Q: What does r²SCAN give for orthorhombic V₄N₃ (space group Fmmm, No. 69)?
A: The V/N is 9.4 Å^3/atom.

Q: What does LDA+SOC give for the neutral Re vacancy in scheelite-type KReO₄ (periodic cell with 24 atoms)?
A: The total spin magnetic moment of the cell is 2.999 μB, the largest single-site spin moment (m_max) is 0.646 μB and the largest orbital moment magnitude on any atom is 0.007 μB.

Task: estimate the r²SCAN result for the neutral In vacancy (next to 1 N) in monoclinic ordered In₁.₅Ga₁.₅N₂As (space group Cm, No. 8) (periodic cell with 36 atoms).
Answer: density of states within about 0.4 eV of the Fermi energy 0.114 states/eV per atom

Task: estimate the WC result for orthorhombic ordered Mg₀.₅Cd₀.₅B₂ (space group Pmmm, No. 47) (remark: doubtful: it includes the strain energy of another functional's geometry).
Answer: enthalpy of mixing ΔH_mix from the P6/mmm end members MgB₂ and CdB₂ -1.131 meV/atom

Q: What does HSEsol give for Ta2Mo (space group C2/m)?
A: The theoretical energy gap is 0.00 eV.

Task: estimate the AM05 result for the (100) surface of Cu3Al5 (space group C2/m) (13.9 Å film) (remark: doubtful).
Answer: density of states within about 0.2 eV of the Fermi energy 0.359 states/eV per atom

Task: estimate the GGA-PBEsol result for Sr-site Pb (site 2 of 2) in monoclinic Sr₂GeS₄ (space group P2₁/m, No. 11) (1 in every 8 substituted).
Answer: unit-cell edge length a 6.675 angstrom, unit-cell edge length b 6.597 angstrom, unit-cell parameter c 8.150 angstrom, mean dopant–neighbour distance over the 6 closest atoms 2.997 angstrom and ΔV/V (per-atom volumes) 0.054 %

Task: estimate the HISS+SOC result for a (001)-cut slab of RhPt₂Bi₄ (film thickness ~12 Å, plane indexed on the ordered lattice, Sn replacing the outermost Bi atoms).
Answer: density of states within about 0.2 eV of the Fermi energy 0.393 states/eV per atom

Q: What does SG4 give for neutral interstitial Si in orthorhombic La₂Ru₅Si₄ (space group Fmmm, No. 69) (periodic cell with 33 atoms) (remark: doubtful: the average over energy may be far from the value at the Fermi level itself, and can even change the other way)?
A: The density of states within about 0.4 eV of the Fermi energy is 0.374 states/eV per atom.

Q: What does HSE12 give for the neutral Zn vacancy (site 2 of 3) in tetragonal Ba₂Au₃Zn₄Al (space group P-4m2, No. 115) (periodic cell with 40 atoms)?
A: The density of states within about 0.4 eV of the Fermi energy is 0.399 states/eV per atom.

Q: What does GGA-PBEsol give for tetragonal CoSn₂ (space group I4/mcm, No. 140)?
A: The density of states within about 0.2 eV of the Fermi energy is 0.493 states/eV per atom.

Q: What does r²SCAN give for Pt-site Au (next to 6 Te) in mitrofanovite Pt₃Te₄ (space group R-3m, No. 166) (1 in every 12 substituted)?
A: The unit-cell edge length a is 4.020 angstrom, the unit-cell parameter c is 36.77 angstrom, the mean dopant–neighbour distance over the 6 closest atoms is 2.782 angstrom and the ΔV/V (per-atom volumes) is 0.100 %.

Q: What does r²SCAN give for monoclinic In₁₀N₂AsP₅Sb₂ (space group Pm, No. 6)?
A: The density of states within about 0.4 eV of the Fermi energy is 0.078 states/eV per atom.

Task: estimate the r2SCAN+D3(BJ) result for an isolated sheet of monoclinic GaS (space group C2/m, No. 12) (3-layer slab).
Answer: average nearest-neighbor distance ⟨dNN⟩ 2.331 angstrom, thickness d from the bottommost to the topmost atom 18.54 angstrom and mean interlayer distance 6.752 angstrom

Task: estimate the GGA-PBEsol result for a neutral La vacancy in LaYO3 (space group P-6m2) (30-atom cell).
Answer: total spin magnetic moment of the cell 3 μB and largest single-site spin moment (m_max) 0.213 μB

Q: What does sX-LDA give for the (100) surface of AgIBr2 (space group C2/m) (7.4 Å film)?
A: The theoretical minimum direct energy gap is 1.462 eV.

Q: What does HISS give for the (10-11) surface of Ca3Mg4Y2 (space group P-3m1) (12.9 Å film)?
A: The work function Φ is 3.04 eV.

Q: What does HSE give for a (001)-oriented orthorhombic Ag₂ZnF₅ surface (space group Cmcm, No. 63) (film thickness 5.3 Å)?
A: The work function Φ is 7.23 eV.

Q: What does mBEEF give for BiRhF6 (space group R-3)?
A: The theoretical widest band gap in the vicinity of the Fermi level is 2.253 eV and the theoretical energy separation between the highest filled and lowest empty states is 2.253 eV.

Q: What does PET-MAD-S 1.6+D3(BJ) (machine-learned potential) give for a (100)-oriented monoclinic Cu₂HfS₃ surface (space group P2₁/m, No. 11) (film thickness 12.1 Å)?
A: The surface energy per unit area is 0.54 J/m².

Task: estimate the r²SCAN result for a (100)-oriented tetragonal PuMn₂Si₂ surface (space group I4/mmm, No. 139) (film thickness 7.6 Å).
Answer: work function Φ 3.83 eV

Q: What does GGA-PBEsol give for a (110)-oriented triclinic BaAs₂Te₂Se₆ surface (space group P-1, No. 2) (film thickness 8.6 Å)?
A: The ionization potential is 4.85 eV.

Q: What does HSE give for the (110) surface of Sr2RuH6 (space group Fm-3m) (10.6 Å film)?
A: The theoretical energy gap is 3.02 eV.

Task: estimate the r²SCAN result for a (001)-oriented cubic SrPtIn surface (space group P2₁3, No. 198) (film thickness 3.5 Å).
Answer: average nearest-neighbor distance ⟨dNN⟩ 2.711 angstrom, geometric slab thickness excluding atomic radii 2.329 angstrom and minimum nearest-neighbour distance 2.613 angstrom